Computed values

GGA-PBE gives Hg3S2Se (space group P3m1, #156) (lattice fixed to that of Cd3S2Se) (remark: doubtful) a VRH shear modulus G of 12.56 GPa, a polycrystalline Young's modulus (Hill) of 35.06 GPa, an elastic tensor component C11 of 77.57 GPa, an elastic tensor component C12 of 48.17 GPa, an elastic tensor component C13 of 41.55 GPa and an elastic tensor component C33 of 85.83 GPa.
Stillinger-Weber (force field) gives ordered Hg0.4Zn0.6S0.8Se0.2 (space group Imm2, #44) (under +4.5% shear between [100] and [010]) a total energy per atom referenced to zero strain of 2.607 meV/atom and a shearing stress of 0.833 GPa.
GGA-PBEsol predicts that Ba3ZrSn2O9 (space group P4/mmm) (+1.2% biaxial strain in the (001) plane) has a computed band gap of 0.82 eV.
PBE+D3(BJ) predicts that ordered MoS1.5Se0.5 (space group P3m1, #156) (+3% (0001) biaxial strain, out-of-plane dimension fixed) has a hole effective mass m_h* harmonically averaged over directions of 0.671 mₑ, a total energy per atom referenced to zero strain of 24.57 meV/atom and an average in-plane normal stress (+ tensile, − compressive) of 7.180 GPa.